| Compound | System | Theory | Remark | Result |
|---|---|---|---|---|
| H_i defect in amorphous In-Ga-Zn oxide, cation ratio In:Ga:Zn = 2:3:1 | E$_{F}$ − E$_{CBM}$ = 0, Δμ = 0 with respect to ½H$_{2}$ | HSE06 hybrid DFT | a learned potential made the glass; not checked against measurements | sample-to-sample standard deviation of E$_{form}$ at the most favourable site, charge state +1 0.18 eV; standard deviation across samples of the formation energy at the most stable site in charge state -1 (hydride only for charge -1) 0.19 eV |
| an O vacancy in amorphous In-Ga-Zn oxide (In:Ga:Zn = 5:1:3) | Fermi level at the conduction band minimum, against ½O2 | HSE06 (relaxed in HSE06) | a learned potential made the glass; not checked against measurements | sample-to-sample standard deviation of E$_{form}$ at the most favourable site, charge state +2 0.11 eV; sample-to-sample standard deviation of E$_{form}$ at the most favourable site, charge state 0 0.19 eV |
| oxygen vacancy in amorphous In–Zn–O (In:Zn = 1:2) | E$_{F}$ − E$_{CBM}$ = 0, Δμ = 0 with respect to ½O$_{2}$ | HSE06 (relaxed in HSE06) | a learned potential made the glass; not checked against measurements | sample-to-sample standard deviation of E$_{form}$ at the most favourable site, charge state +2 0.28 eV; sample-to-sample standard deviation of E$_{form}$ at the most favourable site, charge state 0 0.25 eV |
| V_O in amorphous In-Ga-Zn-O (In:Ga:Zn = 1:4:1 at. ratio) | E$_{F}$ − E$_{CBM}$ = 0, Δμ = 0 with respect to ½O$_{2}$ | r2SCAN meta-GGA | a learned potential made the glass; not checked against measurements | sample-to-sample standard deviation of E$_{form}$ at the most favourable site, charge state +2 0.29 eV; sample-to-sample standard deviation of E$_{form}$ at the most favourable site, charge state 0 0.23 eV |
| interstitial H in amorphous InGaZnO4 of low density (5.24 g/cm³) | Fermi level at the conduction band minimum, against ½H2 | HSE06 (relaxed in HSE06) | a learned potential made the glass; not checked against measurements | sample-to-sample standard deviation of E$_{form}$ at the most favourable site, charge state +1 0.16 eV; standard deviation across samples of the formation energy at the most stable site in charge state -1 (hydride only for charge -1) 0.23 eV |
| interstitial H in amorphous In-Ga-Zn oxide (In:Ga:Zn = 3:1:1) | Fermi level at the conduction band minimum, against ½H2 | HSE06 hybrid DFT | a learned potential made the glass; not checked against measurements | sample-to-sample standard deviation of E$_{form}$ at the most favourable site, charge state +1 0.13 eV; standard deviation across samples of the formation energy at the most stable site in charge state -1 (hydride only for charge -1) 0.14 eV |
| V_O in amorphous In-Ga-Zn-O (In:Ga:Zn = 1:2:1 at. ratio) | E$_{F}$ − E$_{CBM}$ = 0, Δμ = 0 with respect to ½O$_{2}$ | HISS | a learned potential made the glass; not checked against measurements | sample-to-sample standard deviation of E$_{form}$ at the most favourable site, charge state +2 0.31 eV; sample-to-sample standard deviation of E$_{form}$ at the most favourable site, charge state 0 0.21 eV |
| H_i defect in amorphous In-Ga-Zn oxide, cation ratio In:Ga:Zn = 2:2:1 | E$_{F}$ − E$_{CBM}$ = 0, Δμ = 0 with respect to ½H$_{2}$ | HSE06 (relaxed in HSE06) | a learned potential made the glass; not checked against measurements | sample-to-sample standard deviation of E$_{form}$ at the most favourable site, charge state +1 0.18 eV; standard deviation across samples of the formation energy at the most stable site in charge state -1 (hydride only for charge -1) 0.24 eV |
| V_O in amorphous In-Ga-Zn-O (In:Ga:Zn = 1:3:2 at. ratio) | E$_{F}$ − E$_{CBM}$ = 0, Δμ = 0 with respect to ½O$_{2}$ | HISS | a learned potential made the glass; not checked against measurements | sample-to-sample standard deviation of E$_{form}$ at the most favourable site, charge state +2 0.29 eV; sample-to-sample standard deviation of E$_{form}$ at the most favourable site, charge state 0 0.28 eV |
| H_i defect in amorphous In-Ga-Zn oxide, cation ratio In:Ga:Zn = 4:2:3 | E$_{F}$ − E$_{CBM}$ = 0, Δμ = 0 with respect to ½H$_{2}$ | HISS | a learned potential made the glass; not checked against measurements | sample-to-sample standard deviation of E$_{form}$ at the most favourable site, charge state +1 0.18 eV; standard deviation across samples of the formation energy at the most stable site in charge state -1 (hydride only for charge -1) 0.40 eV |
| H_i defect in amorphous In-Ga-Zn oxide, cation ratio In:Ga:Zn = 1:1:4 | E$_{F}$ − E$_{CBM}$ = 0, Δμ = 0 with respect to ½H$_{2}$ | r2SCAN meta-GGA | a learned potential made the glass; not checked against measurements | sample-to-sample standard deviation of E$_{form}$ at the most favourable site, charge state +1 0.12 eV; standard deviation across samples of the formation energy at the most stable site in charge state -1 (hydride only for charge -1) 0.22 eV |
| O-site vacancy in the amorphous phase of Ga$_{2}$O$_{3}$ | E$_{F}$ − E$_{CBM}$ = 0, Δμ = 0 with respect to ½O$_{2}$ | HSE06 hybrid DFT | a learned potential made the glass; not checked against measurements | sample-to-sample standard deviation of E$_{form}$ at the most favourable site, charge state +2 0.36 eV; sample-to-sample standard deviation of E$_{form}$ at the most favourable site, charge state 0 0.14 eV |
| an O vacancy in amorphous In-Zn oxide (In:Zn = 1:5) | Fermi level at the conduction band minimum, against ½O2 | HSE06 hybrid DFT | a learned potential made the glass; not checked against measurements | sample-to-sample standard deviation of E$_{form}$ at the most favourable site, charge state +2 0.24 eV; sample-to-sample standard deviation of E$_{form}$ at the most favourable site, charge state 0 0.23 eV |
| an O vacancy in amorphous In-Zn oxide (In:Zn = 1:3) | Fermi level at the conduction band minimum, against ½O2 | DD-PBE0 | a learned potential made the glass; not checked against measurements | sample-to-sample standard deviation of E$_{form}$ at the most favourable site, charge state +2 0.35 eV; sample-to-sample standard deviation of E$_{form}$ at the most favourable site, charge state 0 0.31 eV |
| H_i defect in amorphous In-Ga-Zn oxide, cation ratio In:Ga:Zn = 4:1:1 | E$_{F}$ − E$_{CBM}$ = 0, Δμ = 0 with respect to ½H$_{2}$ | DD-PBE0 | a learned potential made the glass; not checked against measurements | sample-to-sample standard deviation of E$_{form}$ at the most favourable site, charge state +1 0.24 eV; standard deviation across samples of the formation energy at the most stable site in charge state -1 (hydride only for charge -1) 0.18 eV |
| an O vacancy in amorphous In-Ga oxide (In:Ga = 1:1) | Fermi level at the conduction band minimum, against ½O2 | DD-PBE0 | a learned potential made the glass; not checked against measurements | sample-to-sample standard deviation of E$_{form}$ at the most favourable site, charge state +2 0.22 eV; sample-to-sample standard deviation of E$_{form}$ at the most favourable site, charge state 0 0.22 eV |
| interstitial H in amorphous In-Ga-Zn oxide (In:Ga:Zn = 5:1:6) | Fermi level at the conduction band minimum, against ½H2 | HSE06 hybrid DFT | a learned potential made the glass; not checked against measurements | sample-to-sample standard deviation of E$_{form}$ at the most favourable site, charge state +1 0.15 eV; standard deviation across samples of the formation energy at the most stable site in charge state -1 (hydride only for charge -1) 0.19 eV |
| oxygen vacancy in amorphous In–Ga–O (In:Ga = 3:1) | E$_{F}$ − E$_{CBM}$ = 0, Δμ = 0 with respect to ½O$_{2}$ | r2SCAN meta-GGA | a learned potential made the glass; not checked against measurements | sample-to-sample standard deviation of E$_{form}$ at the most favourable site, charge state +2 0.22 eV; sample-to-sample standard deviation of E$_{form}$ at the most favourable site, charge state 0 0.21 eV |
| H_i defect in amorphous In-Ga-Zn oxide, cation ratio In:Ga:Zn = 3:1:2 | E$_{F}$ − E$_{CBM}$ = 0, Δμ = 0 with respect to ½H$_{2}$ | HSE06 (relaxed in HSE06) | a learned potential made the glass; not checked against measurements | sample-to-sample standard deviation of E$_{form}$ at the most favourable site, charge state +1 0.10 eV; standard deviation across samples of the formation energy at the most stable site in charge state -1 (hydride only for charge -1) 0.18 eV |
| an O vacancy in amorphous In-Zn oxide (In:Zn = 1:1) | Fermi level at the conduction band minimum, against ½O2 | HISS | a learned potential made the glass; not checked against measurements | sample-to-sample standard deviation of E$_{form}$ at the most favourable site, charge state +2 0.36 eV; sample-to-sample standard deviation of E$_{form}$ at the most favourable site, charge state 0 0.28 eV |
| an O vacancy in amorphous In-Ga-Zn oxide (In:Ga:Zn = 2:1:1) | Fermi level at the conduction band minimum, against ½O2 | DD-PBE0 | a learned potential made the glass; not checked against measurements | sample-to-sample standard deviation of E$_{form}$ at the most favourable site, charge state +2 0.14 eV; sample-to-sample standard deviation of E$_{form}$ at the most favourable site, charge state 0 0.26 eV |
| interstitial hydrogen in amorphous In$_{2}$O$_{3}$ | E$_{F}$ − E$_{CBM}$ = 0, Δμ = 0 with respect to ½H$_{2}$ | HISS | a learned potential made the glass; not checked against measurements | sample-to-sample standard deviation of E$_{form}$ at the most favourable site, charge state +1 0.16 eV; standard deviation across samples of the formation energy at the most stable site in charge state -1 (hydride only for charge -1) 0.33 eV |
| interstitial H in amorphous In-Ga-Zn oxide (In:Ga:Zn = 3:2:1) | Fermi level at the conduction band minimum, against ½H2 | HSE06 (relaxed in HSE06) | a learned potential made the glass; not checked against measurements | sample-to-sample standard deviation of E$_{form}$ at the most favourable site, charge state +1 0.14 eV; standard deviation across samples of the formation energy at the most stable site in charge state -1 (hydride only for charge -1) 0.21 eV |
| oxygen vacancy in amorphous In–Ga–O (In:Ga = 2:1) | E$_{F}$ − E$_{CBM}$ = 0, Δμ = 0 with respect to ½O$_{2}$ | HSE06 hybrid DFT | a learned potential made the glass; not checked against measurements | sample-to-sample standard deviation of E$_{form}$ at the most favourable site, charge state +2 0.23 eV; sample-to-sample standard deviation of E$_{form}$ at the most favourable site, charge state 0 0.28 eV |